Calculated properties

We ran DD-RSH-CAM on a neutral V_I center (site 1 of 3) in Rb₂CoI₄ in P2₁/m (supercell of 28 atoms) (remark: doubtful) and found that its calculated width of the largest electronic gap close to EF is 4.050 eV.